{"compound": "Pd2NiSn4", "space_group": "R-3m, #166", "method": "DFT (LDA)", "mean density of states in a window of roughly ±0.2 eV centred on E_F [states/eV per atom]": 0.396}
{"compound": "Sc5As4Se", "space_group": "Immm, #71", "system": "(010) surface plane, 5.4 Å slab", "method": "DFT-PBEsol", "mean density of states in a window of roughly ±0.2 eV centred on E_F [states/eV per atom]": 0.358}
{"compound": "Sc6Ir5Pt", "space_group": "Cmmm, #65", "system": "(010) surface plane, 19.9 Å slab", "method": "HISS", "mean density of states in a window of roughly ±0.2 eV centred on E_F [states/eV per atom]": 0.429}
{"compound": "Hf4PdCu", "space_group": "P4/mmm, #123", "system": "(110) surface plane, 9.0 Å slab", "method": "DFT-r2SCAN", "mean density of states in a window of roughly ±0.2 eV centred on E_F [states/eV per atom]": 0.840}
{"compound": "RuRh2Pt6", "space_group": "C2/m, #12", "system": "(001) surface plane, 7.8 Å slab", "method": "DFT-HSE06", "mean density of states in a window of roughly ±0.2 eV centred on E_F [states/eV per atom]": 0.856}
{"compound": "WMo2Ge6", "space_group": "Immm, #71", "system": "(010) surface plane, 16.4 Å slab", "method": "DFT-PBEsol", "mean density of states in a window of roughly ±0.2 eV centred on E_F [states/eV per atom]": 0.568}
{"compound": "CaMg5Pt6", "space_group": "Cmmm, #65", "system": "(010) surface plane, 19.1 Å slab", "method": "DFT-HSE06", "mean density of states in a window of roughly ±0.2 eV centred on E_F [states/eV per atom]": 0.244}
{"compound": "YNiZn3", "space_group": "P21/m, #11", "method": "r2SCAN+rVV10", "mean density of states in a window of roughly ±0.2 eV centred on E_F [states/eV per atom]": 0.593}
{"compound": "CrIrCo2", "space_group": "Cmcm, #63", "system": "(001) surface plane, 4.0 Å slab", "method": "DFT-r2SCAN", "remark": "doubtful", "mean density of states in a window of roughly ±0.2 eV centred on E_F [states/eV per atom]": 0.901, "spin polarization near the Fermi level [%]": -68.00, "maximum atom-resolved spin moment [μ_B]": 3.056}
{"compound": "Sc3RhCo2", "space_group": "P4/mmm, #123", "system": "(101) surface plane, 11.8 Å slab", "method": "N12", "remark": "doubtful", "mean density of states in a window of roughly ±0.2 eV centred on E_F [states/eV per atom]": 0.639}
{"compound": "Au2GeBi2", "space_group": "P-1, #2", "system": "(010) surface plane, 18.0 Å slab", "method": "DFT-r2SCAN", "mean density of states in a window of roughly ±0.2 eV centred on E_F [states/eV per atom]": 0.353}
{"compound": "CaY2Te3", "system": "slab cut parallel to the (010) plane, ~9 Å thick, outermost Ca replaced by Sr", "method": "DFT-PBEsol", "mean density of states in a window of roughly ±0.2 eV centred on E_F [states/eV per atom]": 0.468}
{"compound": "Sr2RhGa6", "system": "(10-10) film, about 10 Å thick (on the ordered crystal's own axes)", "method": "DFT-r2SCAN", "mean density of states in a window of roughly ±0.2 eV centred on E_F [states/eV per atom]": 0.428}
{"compound": "CaNi2Cu4", "space_group": "I4/mmm, #139", "system": "(101) surface plane, 11.3 Å slab", "method": "DFT-PBEsol", "mean density of states in a window of roughly ±0.2 eV centred on E_F [states/eV per atom]": 0.545}
{"compound": "ZrNb3N4", "space_group": "P-6m2, #187", "method": "DFT-HSE06", "mean density of states in a window of roughly ±0.2 eV centred on E_F [states/eV per atom]": 0.162}
{"compound": "Ba2Ag", "space_group": "P-3m1, #164", "method": "DFT-r2SCAN", "mean density of states in a window of roughly ±0.2 eV centred on E_F [states/eV per atom]": 1.057}
{"compound": "Ta2Pd3", "space_group": "I4/mmm, #139", "system": "(110) surface plane, 4.0 Å slab", "method": "HSEsol", "mean density of states in a window of roughly ±0.2 eV centred on E_F [states/eV per atom]": 0.732}
{"compound": "HfTaSi", "system": "(100) film, about 11 Å thick (on the ordered crystal's own axes), with Mo for the outermost Ta", "method": "DFT-r2SCAN", "mean density of states in a window of roughly ±0.2 eV centred on E_F [states/eV per atom]": 0.603}
{"compound": "ScAsTe", "space_group": "P4/nmm, #129", "system": "(100) surface plane, 5.8 Å slab", "method": "DFT-HSE06", "mean density of states in a window of roughly ±0.2 eV centred on E_F [states/eV per atom]": 0.473}
{"compound": "Nb4CrSi3", "system": "(101) film, about 9 Å thick", "method": "DFT-PBEsol", "mean density of states in a window of roughly ±0.2 eV centred on E_F [states/eV per atom]": 0.673}
{"compound": "Y3Co2Sn3", "space_group": "C2/m", "system": "(010) surface, 6.5 Å film", "method": "HSE12s", "mean density of states in a window of roughly ±0.2 eV centred on E_F [states/eV per atom]": 0.467}
{"compound": "Pd6Sb2P", "space_group": "P-62m, #189", "method": "SCAN+rVV10", "mean density of states in a window of roughly ±0.2 eV centred on E_F [states/eV per atom]": 0.550}
{"compound": "LaYRuCu", "space_group": "F-43m, #216", "system": "(110) surface plane, 4.9 Å slab", "method": "DFT-PBEsol", "mean density of states in a window of roughly ±0.2 eV centred on E_F [states/eV per atom]": 0.709}
{"compound": "MnNi3Ga", "space_group": "C2/c, #15", "system": "(010) surface plane, 12.9 Å slab", "method": "DFT-PBEsol", "mean density of states in a window of roughly ±0.2 eV centred on E_F [states/eV per atom]": 0.760, "spin polarization near the Fermi level [%]": -17.78, "maximum atom-resolved spin moment [μ_B]": 3.133}